We ran rev-vdW-DF2//r²SCAN+rVV10 on the reaction HfBr3* + Cl* → Hf vacancy + HfClBr3(g) at a top Hf atom (originally bonded to 4 O and 3 Cl) on chlorinated (-111) facet of m-HfO2 carrying 9.2 Cl per square nanometre (lateral cell area of 1.31 nm²) (remark: not checked against measurements; includes the strain of a crowded layer; may include a rearrangement of the surface) and found that its desorption energy of the etch product is 1.12 eV.

We ran rev-vdW-DF2//r²SCAN+rVV10 on the reaction HfI2* + 2 F* → Hf vacancy + HfF2I2(g) at a top Hf atom (originally bonded to 6 F) on HfF4 surface with (100) orientation (lateral cell area of 1.52 nm²) (remark: not checked against measurements; a state may be metastable) and found that its desorption energy of the etch product is 2.41 eV.

When the reaction HfBr3* + F* → Hf vacancy + HfFBr3(g) at a top Hf atom (originally bonded to 6 F) on a-HfF4 (lateral cell area of 1.39 nm²) is calculated with rev-vdW-DF2//r²SCAN+rVV10 (remark: not checked against measurements; a state may be metastable; one site of one small amorphous model), the desorption energy of the etch product is 1.91 eV.

We ran HSE06-D3(BJ)//r²SCAN+rVV10 on the reaction Al(C2H5)3* → Al vacancy + Al(C2H5)3(g) at a top Al atom (originally bonded to 5 F) on amorphous AlF3 (1.39 nm² cell) (remark: not checked against measurements; a state may be metastable; one site of one small amorphous model) and found that its desorption energy of the etch product is 2.06 eV.

When the reaction Zn(PMe3)* + 2 Cl* → Zn vacancy + ZnCl2(PMe3)(g) at a top Zn atom (originally bonded to 4 Cl) on exposed (100) plane of delta-phase ZnCl2 (lateral cell area of 1.82 nm²) is calculated with rev-vdW-DF2//r²SCAN+rVV10 (remark: not checked against measurements), the desorption energy of the etch product is 2.25 eV.

We ran RPBE//r²SCAN+rVV10 on the reaction AlCl* + 2 F* → Al vacancy + AlF2Cl(g) at a top Al atom (originally bonded to 2 O and 2 F) on non-crystalline Al2O3 with 7.2 F atoms per square nanometre (lateral cell area of 1.11 nm²) (remark: not checked against measurements; one patch of a glass that a learned potential made; the surface is metastable, as it has a lower form) and found that its desorption energy of the etch product is 1.66 eV.

When the reaction Hf(hfac)4* + 4 H* (on O) → Hf vacancy holding 4 H + Hf(hfac)4(g) at a top Hf atom (originally bonded to 6 O) on bare monoclinic HfO2(-111) (1.31 nm² cell) is calculated with RPBE//r²SCAN+rVV10 (remark: not checked against measurements; a state may be metastable; crowded by its periodic images), the desorption energy of the etch product is -3.12 eV.

When the reaction InCl3(PEt3)2* + 3 H* (on O) → In vacancy holding 3 H + InCl3(PEt3)2(g) at a top In atom (originally bonded to 5 O) on clean bixbyite In2O3(111) (lateral cell area of 1.78 nm²) is calculated with RPBE//r²SCAN+rVV10 (remark: not checked against measurements; a state may be metastable), the desorption energy of the etch product is -0.34 eV.

When the reaction La(PMe3)2* + 3 Cl* → La vacancy + LaCl3(PMe3)2(g) at a top La atom (originally bonded to 8 Cl) on LaCl3(10-10) (1.96 nm² cell) is calculated with HSE06-D3(BJ)//r²SCAN+rVV10 (remark: not checked against measurements; a state may be metastable), the desorption energy of the etch product is 4.19 eV.

We ran HSE06-D3(BJ)//r²SCAN+rVV10 on the reaction Y(acac)* + 2 F* → Y vacancy + YF2(acac)(g) at a top Y atom (originally bonded to 3 O and 3 F) on fluorinated bixbyite Y2O3(111), with 3.1 F per nm² (1.94 nm² cell) (remark: not checked against measurements; a state may be metastable) and found that its desorption energy of the etch product is 7.58 eV.

When the reaction ZrCl* + 3 F* → ZrF3Cl(g) at the added Zr atom (originally bonded to 6 F) on β-ZrF4(100) with one added ZrF4 unit (1.54 nm² cell) is calculated with ωB97M-V//r²SCAN+rVV10 (remark: not checked against measurements), the desorption energy of the etch product is 1.97 eV.

We ran HSE06-D3(BJ)//r²SCAN+rVV10 on the reaction In(acac)* + 2 F* → In vacancy + InF2(acac)(g) at a top In atom (originally bonded to 6 F) on InF3(01-12) (1.17 nm² cell) (remark: not checked against measurements) and found that its desorption energy of the etch product is 4.33 eV.

We ran rev-vdW-DF2//r²SCAN+rVV10 on the reaction Zn(NMe2)* + F* → Zn vacancy + ZnF(NMe2)(g) at a top Zn atom (originally bonded to 4 F and 1 O) on fluorine-passivated wurtzite ZnO(10-10) with 11.9 fluorine atoms per nm² (lateral cell area of 1.34 nm²) (remark: not checked against measurements; the surface is metastable, as it has a lower form) and found that its desorption energy of the etch product is 2.75 eV.

When the reaction Ti(hfac)* + 3 F* → Ti vacancy + TiF3(hfac)(g) at a top Ti atom (originally bonded to 4 O and 2 F) on (101) facet of anatase TiO2, fluorinated with 10.3 F per nm² (lateral cell area of 1.16 nm²) is calculated with rev-vdW-DF2//r²SCAN+rVV10 (remark: not checked against measurements), the desorption energy of the etch product is 2.80 eV.

We ran r²SCAN+rVV10 on the reaction GaCl3* → GaCl3(g) at the added Ga atom (originally bonded to 6 F) on (01-12) GaF3 with one additional GaF3 unit (lateral cell area of 2.01 nm²) (remark: not checked against measurements) and found that its desorption energy of the etch product is 2.31 eV.

We ran HSE06-D3(BJ)//r²SCAN+rVV10 on the reaction Sc(NH3)2* + 3 F* → Sc vacancy + ScF3(NH3)2(g) at a top Sc atom (originally bonded to 5 F) on ScF3(100), fivefold site (lateral cell area of 1.62 nm²) (remark: not checked against measurements; a state may be metastable; the vacancy's form may be peculiar to r2SCAN+rVV10) and found that its desorption energy of the etch product is 5.58 eV.

We ran rev-vdW-DF2//r²SCAN+rVV10 on the reaction Co(PEt3)* + 2 Cl* → Co vacancy + CoCl2(PEt3)(g) at a top Co atom (originally bonded to 5 Cl) on CoCl2 surface with (10-14) orientation (lateral cell area of 1.49 nm²) (remark: not checked against measurements; another spin state is close in energy; its electronic state is in doubt) and found that its desorption energy of the etch product is 2.15 eV.

We ran ωB97M-V//r²SCAN+rVV10 on the reaction Hf(hfac)3* + F* → Hf vacancy + HfF(hfac)3(g) at a top Hf atom (originally bonded to 6 F) on a-HfOF2 (lateral cell area of 1.39 nm²) (remark: not checked against measurements; a state may be metastable; crowded by its periodic images; one site of one small amorphous model) and found that its desorption energy of the etch product is 3.12 eV.

We ran ωB97M-V//r²SCAN+rVV10 on the reaction Al(hfac)3* → Al vacancy + Al(hfac)3(g) at a top Al atom (originally bonded to 4 F and 2 O) on amorphous AlOF (in a rebuilt form of the surface, 1.39 nm² cell) (remark: not checked against measurements; a state may be metastable; crowded by its periodic images; one site of one small amorphous model) and found that its desorption energy of the etch product is 2.69 eV.

When the reaction Ru(hfac)* → Ru(hfac)(g) at the added Ru atom (originally bonded to 3 Ru) on Ru(0001) with an adatom (1.57 nm² cell) is calculated with RPBE//r²SCAN+rVV10 (remark: not checked against measurements; another spin state is close in energy; its electronic state is in doubt), the desorption energy of the etch product is 2.10 eV.

When the reaction Ga(CH3COO)2* + F* → Ga vacancy + GaF(CH3COO)2(g) at a top Ga atom (originally bonded to 3 F and 2 O) on fluorinated (010)-oriented beta-phase Ga2O3, fluorine areal density 11.6×10¹⁴ cm⁻² (lateral cell area of 1.37 nm²) is calculated with RPBE//r²SCAN+rVV10 (remark: not checked against measurements; a state may be metastable; the surface is metastable, as it has a lower form), the desorption energy of the etch product is 2.36 eV.

We ran r²SCAN+rVV10 on the reaction MgCl2(CO)* + 2 H* (on O) → Mg vacancy holding 2 H + MgCl2(CO)(g) at a top Mg atom (originally bonded to 5 O) on clean MgO(100) surface (lateral cell area of 1.41 nm²) (remark: not checked against measurements; a state may be metastable) and found that its desorption energy of the etch product is 2.83 eV.